Simulation summary

Task: estimate the vdW-DF3-opt2 result for NbMo3S2Se6 (P3m1).
Answer: ΔE_f -0.82 eV/atom